crystal & space group & theory & remark & formation energy [eV per atom] \\
\hline
tetragonal La2ErO4Cl & P4/mmm, no. 123 & PBEsol & not the ground state; doubtful: the run may have ended in a false, metastable or unconverged electronic or spin state & -3.22 \\